{"compound": "orthorhombic GaAlSe3", "space_group": "No. 36", "method": "TASK", "calculated Eg (direct) [eV]": 3.053}
{"compound": "monoclinic Cd3ZnS4", "space_group": "No. 6", "method": "r²SCAN", "calculated largest gap near EF [eV]": 1.663, "calculated gap between the highest occupied and lowest unoccupied levels [eV]": 1.663}
{"compound": "tetragonal LiYF4(101) surface", "space_group": "No. 88", "system": "9.3 Å thick layer", "method": "r²SCAN+rVV10", "remark": "doubtful: the cell's symmetry or starting geometry may have kept it from a lower structure", "electron affinity (EA) [eV]": 1.0}
{"compound": "half-Heusler TiNiGe(110) surface", "system": "5.9 Å thick layer", "method": "HSE06", "calculated band-gap energy [eV]": 0.0}
{"compound": "orthorhombic TlPbBr3", "space_group": "No. 63", "system": "selenium incorporated on the bromine sublattice (2-fold site), 1 of 18 replaced", "method": "HSE06", "calculated largest gap near EF [eV]": 1.633, "calculated gap between the highest occupied and lowest unoccupied levels [eV]": 1.431, "total spin moment ms of the cell [μB]": 1}
{"compound": "rock-salt AgCl", "space_group": "Fm-3m", "system": "Te substituting for Cl, 3.7% Te", "method": "PBEsol", "a-axis length [Å]": 5.464, "mean dopant–neighbour distance over the 6 closest atoms [Å]": 2.763, "relative change in volume per atom [%]": 0.912}
{"compound": "monoclinic Sr4AlIn3", "space_group": "No. 6", "method": "r²SCAN", "calculated density [g/cm3]": 4.139, "average nearest-neighbor distance ⟨dNN⟩ [Å]": 3.103, "a-axis length [Å]": 7.360, "b-axis length [Å]": 4.962, "c-axis length [Å]": 8.619, "interaxial angle β in the conventional cell [°]": 113.0}
{"compound": "SrLa2Bi9", "space_group": "P4/mmm", "system": "neutral Bi vacancy (site 3 of 4), 24-atom cell", "method": "LDA", "density of states within about 0.4 eV of the Fermi energy [states/eV per atom]": 0.576}